DFT results

* BaSrMgAg (space group F-43m): r²SCAN states at the Fermi level per eV per atom of its element (Ba 5d) 1.17, states at the Fermi level per eV per atom of its element (Sr 4d) 1.08, states at the Fermi level per eV per atom of its element (Ag 4d) 0.041
* Cu2 Hf1 K2 Se4 (space group C2/m): r²SCAN volume 23.2 Å³ per atom
* orthorhombic perovskite NaNiF3: r2SCAN+U quadrupole coupling size (Ni) 0.380 MHz, highest NQR line (Ni) 0.206 MHz
* Br6 Ce1 In1 Mg1 (space group P-31c): r2SCAN+U shifted to the HSE06 gap onset of direct absorption at 1 per μm 4.23 eV, calculated onset above band gap 0.39 eV, onset of direct absorption at 10 per μm 5.58 eV, direct absorption at 589 nm 0.00 per μm, efficiency of an ideal solar cell 0.5 μm thick by direct absorption 0.0 %
* Hf1 Zr3 (space group Pmm2): r²SCAN states at the Fermi level per eV per atom of its element (Hf 5d) 0.54, states at the Fermi level per eV per atom of its element (Zr 4d) 0.66
* Pd5AlTe (space group P4/mmm): r²SCAN states at the Fermi level 0.46 per eV per atom
* Al1 Ir2 Li2 Mg3 (space group P-4m2): r²SCAN mean Bader charge (Li) 0.84 e, mean Bader charge (Mg) 1.51 e, mean Bader charge (Ir) -3.87 e, mean Bader charge (Al) 1.52 e
* Ag5TeO4 (space group C2/m): r²SCAN interband ε2 (0.5 eV) 0.49, interband ε2 (0.75 eV) 3.7, interband ε2 (1 eV) 9.4, interband ε2 (1.25 eV) 5.6, interband ε2 (1.5 eV) 4.4, interband ε2 (2 eV) 3.2
* Rb3IrF6 (space group C2/m): r²SCAN cohesive energy with spin-orbit coupling 3.90 eV/atom
* Ag3 Ca2 Sn2 (space group C2/m): r²SCAN (remark: metallic, and in good metals electrons carry most of the heat) bulk over shear modulus 2.20, longitudinal sound speed 3.78 km/s, transverse sound speed 2.01 km/s, mean sound speed 2.25 km/s, Debye temperature 232 K, minimum lattice thermal conductivity 0.52 W/(m K)
* Na3PbCe2S6 (space group C2/m): r²SCAN site moments (Ce) 0.56 μB
* Au8 Ba3 Ga3 (space group C2/m): r²SCAN states at Fermi level with spin-orbit coupling 0.48 per eV per atom